Calculated properties

Compound & System & Method & Remark & H_rel (298 K, separated reactants as zero) [kJ/mol] \\
\hline
pre-reaction complex of the gas-phase insertion SiH₂I₂ + GeH₂ → GeH₃SiHI₂ & 2S+1 = 1 & PW6B95-D3(BJ)//ωB97X-D3(BJ) & not checked against measurements & -54.0 \\
reactant complex of the gas-phase protolysis MoH2Cp2 + H2O2 → MoH(OOH)Cp2 + H2 & 2S+1 = 1 & r²SCAN-D4//ωB97X-D3(BJ) & not checked against measurements & -34.6 \\
product complex of the vapor-phase ligand redistribution HfHI₃ + SiH₄ → HfH₂I₂ + SiH₃I & 2S+1 = 1 & PBE0-D3(BJ)//ωB97X-D3(BJ) & not checked against measurements & 80.1 \\
the reactant complex of the gas-phase insertion MoCp2Cl2 + SiH2 → Mo(SiH2Cl)Cp2Cl & singlet & PBE0-D3(BJ)//ωB97X-D3(BJ) & not checked against measurements & -116.6 \\